Calculated properties

Compound	Case	Theory	Remark	Relative enthalpy at 298 K (vs. separated reactants) [kJ/mol]
the reactant complex of the gas-phase insertion TaH3Cp2 + GeH2 → TaH2(GeH3)Cp2	singlet	ωB97M-V//ωB97X-D3(BJ)	not checked against measurements	-89.9
the product complex of the gas-phase abstraction MoHCp(CO)3 + O → MoCp(CO)3 + OH	triplet	PW6B95-D3(BJ)//ωB97X-D3(BJ)	not checked against measurements	-266.4
intermediate of the gas-phase ligand exchange ScCp2Cl + Al(CH3)3 → Sc(CH3)CpCl + Al(CH3)2Cp	2S+1 = 1, both reactant-side and product-side bonds present	PW6B95-D3(BJ)//ωB97X-D3(BJ)	not checked against measurements	-44.0
the reactant complex of the gas-phase protolysis WH2Cp2 + CH3C(O)OH → WH2(CH3C(O)O)Cp + CpH	singlet	r2SCAN-D4//ωB97X-D3(BJ)	not checked against measurements	-38.4
encounter complex for gas-phase conversion of SiBr4 and AlI3 into SiBr3I and AlBrI2 by ligand exchange	in the singlet electronic state	PW6B95-D3(BJ)//ωB97X-D3(BJ)	not checked against measurements	-32.8
the product complex of the gas-phase protolysis Rh(MeCp)(chd) + HBr → Rh(chd)Br + MeCpH	singlet; MeCpH: 1-methylcyclopentadiene, chd: 1,3-cyclohexadiene	PBE0-D3(BJ)//ωB97X-D3(BJ)	not checked against measurements	-39.0
an intermediate of the gas-phase ligand exchange Mo(N(CH3)2)4 + SiH2I2 → Mo(N(CH3)2)3I + SiH2IN(CH3)2	singlet, with both the old and the new bonds	r2SCAN-D4//ωB97X-D3(BJ) (ωB97X-V for some structures)	not checked against measurements	2.5
reactant complex of the gas-phase abstraction Si(CH3)3(N(CH3)2) + O → Si(CH3)3(N(CH2)(CH3)) + OH	spin triplet	PBE0-D3(BJ)//ωB97X-D3(BJ)	not checked against measurements	-40.8
the reactant complex of the gas-phase oxidative addition Ir(acac)(CO) + GeH4 → IrH(GeH3)(acac)(CO)	singlet; acac: acetylacetonate	r2SCAN-D4//ωB97X-D3(BJ)	not checked against measurements	-9.4
intermediate of the gas-phase ligand exchange Co(EtCp)2 + AlH3 → CoH(EtCp) + AlH2(EtCp)	doublet, old and new bonds both present	PW6B95-D3(BJ)//ωB97X-D3(BJ)	not checked against measurements	-60.6
reactant complex of the gas-phase protolysis NbH3Cp2 + HI → NbH2Cp2I + H2	in the singlet electronic state	PW6B95-D3(BJ)//ωB97X-D3(BJ)	not checked against measurements	-27.8
an intermediate of the gas-phase ligand exchange Pt(CH2CHCH2)2 + GeH4 → PtH(CH2CHCH2) + GeH3CH2CHCH2	singlet, whose only reacting bonds are the old Pt-C and the new Pt-H	PBE0-D3(BJ)//ωB97X-D3(BJ)	not checked against measurements	-16.8
intermediate of the gas-phase ligand exchange Ta((CH3)3CN)(N(CH3)2)3 + BH3 → TaH((CH3)3CN)(N(CH3)2)2 + BH2N(CH3)2	2S+1 = 1, both reactant-side and product-side bonds present	PBE0-D3(BJ)//ωB97X-D3(BJ)	not checked against measurements	-200.6
intermediate in the gas-phase ligand metathesis Hf(CH3)2Cl2 + Al(CH3)3 → Hf(CH3)3Cl + Al(CH3)2Cl	singlet, containing both reactant and product bonds, off the reaction pathway	PW6B95-D3(BJ)//ωB97X-D3(BJ)	not checked against measurements	-59.6
the reactant complex of the gas-phase ligand exchange RuHCl(CO)3 + AlH3 → RuH2(CO)3 + AlH2Cl	singlet	PBE0-D3(BJ)//ωB97X-D3(BJ)	not checked against measurements	-146.7
the product complex of the gas-phase silylation ZrF4 + Si2Cl6 → Zr(SiCl3)F3 + SiCl3F	singlet	ωB97M-V//ωB97X-D3(BJ)	not checked against measurements	29.6